Calculated properties

CaCl₆Cu₂K₂ (space group C2/m) was studied in r2SCAN+rVV10, where its electron DOS effective mass equals 0.52 m₀, its effective density of states in the conduction band at 300 K equals 9.4e+18 cm^-3, its energy offset of the second conduction band from the first equals 0.91 eV, its valence-band hole effective mass equals 4.2 m₀, its hole density-of-states effective mass equals 5.4 m₀ and its N_V (300 K) equals 3.2e+20 cm^-3.
Within r2SCAN meta-GGA, IrLi₂Na₂O₄ (space group C2/m) is found to have an electron DOS effective mass of 2.6 m₀, an effective density of states in the conduction band at 300 K of 1e+20 cm^-3, an energy distance to the next-lowest conduction band with the same spin orientation of 2.19 eV, an energy distance to the bottom of the conduction band of opposite spin of 1.90 eV, a valence-band hole effective mass of 4.5 m₀ and a hole density-of-states effective mass of 5.6 m₀.
Within r2SCAN+U, MgFe4(PO4)4 (space group P1) is found to have an electron DOS effective mass of 24 m₀, an effective density of states in the conduction band at 300 K of 2.9e+21 cm^-3, an energy distance to the next-lowest conduction band with the same spin orientation of 0.04 eV, a hole density-of-states effective mass of 20 m₀, a N_V (300 K) of 2.2e+21 cm^-3 and a separation of the two highest valence bands in the VBM spin channel of 0.07 eV.
Within r2SCAN meta-GGA, AgCsO₈Se₂ (space group C2/m) is found to have an electron DOS effective mass of 9.6 m₀, an effective density of states in the conduction band at 300 K of 7.5e+20 cm^-3, an energy offset of the second conduction band from the first of 4.19 eV, a valence-band hole effective mass of 3.2 m₀, a hole density-of-states effective mass of 5.8 m₀ and a N_V (300 K) of 3.5e+20 cm^-3.
Ba₂BiO₁₁PV₂ (space group P2₁/c) was studied in r2SCAN meta-GGA, where its electron DOS effective mass equals 6.7 m₀, its effective density of states in the conduction band at 300 K equals 4.4e+20 cm^-3, its energy offset of the second conduction band from the first equals 0.00 eV, its valence-band hole effective mass equals 14 m₀, its hole density-of-states effective mass equals 11 m₀ and its N_V (300 K) equals 9.7e+20 cm^-3.
Within r2SCAN+rVV10, CHKN4O (space group P21/c) is found to have an electron DOS effective mass of 5.2 m₀, an effective density of states in the conduction band at 300 K of 2.9e+20 cm^-3, an energy offset of the second conduction band from the first of 0.00 eV, a valence-band hole effective mass of 4.9 m₀, a hole density-of-states effective mass of 6.2 m₀ and a N_V (300 K) of 3.9e+20 cm^-3.
Within r2SCAN meta-GGA, Bi₂LiMo₄O₁₆Rb (space group C2/c) is found to have an electron DOS effective mass of 6.8 m₀, an effective density of states in the conduction band at 300 K of 4.4e+20 cm^-3, an energy offset of the second conduction band from the first of 0.00 eV, a valence-band hole effective mass of 2.1 m₀, a hole density-of-states effective mass of 3.9 m₀ and a N_V (300 K) of 1.9e+20 cm^-3.
Within r2SCAN+rVV10, C₆H₆Au₂N₄Sn (space group C2/c) is found to have an electron DOS effective mass of 2.2 m₀, an effective density of states in the conduction band at 300 K of 8.1e+19 cm^-3, an energy offset of the second conduction band from the first of 0.44 eV, a valence-band hole effective mass of 0.66 m₀, a hole density-of-states effective mass of 2.4 m₀ and a N_V (300 K) of 9.5e+19 cm^-3.